Formula; Symmetry; Functional; Result
TiV2O4; Fd-3m; r2SCAN+U; "ΔV/V_0 on Li insertion 24.2 %; V_avg for Li intercalation -0.18 V; E_hull of the Li-filled phase (that phase excluded from the hull) 355 meV atom⁻¹; inserted Li per f.u. 2; average binding energy of interstitial Li -0.18 eV"
NaV2O4; C2/c; r2SCAN+U; "ΔV/V_0 on Li insertion -5.9 %; V_avg for Li intercalation 2.31 V; E_hull of the Li-filled phase (that phase excluded from the hull) 22 meV atom⁻¹; average binding energy of interstitial Li 2.31 eV"
Ca2Ni3O8; C2/m; r2SCAN+U; "ΔV/V_0 on Li insertion 3.8 %; V_avg for Li intercalation 3.72 V; E_hull of the Li-filled phase (that phase excluded from the hull) 14 meV atom⁻¹; average binding energy of interstitial Li 3.72 eV"
CaNi4O8; R-3m; r2SCAN+U; "ΔV/V_0 on Li insertion -2.8 %; V_avg for Li intercalation 3.38 V; E_hull of the Li-filled phase (that phase excluded from the hull) 43 meV atom⁻¹; inserted Li per f.u. 2; average binding energy of interstitial Li 3.38 eV"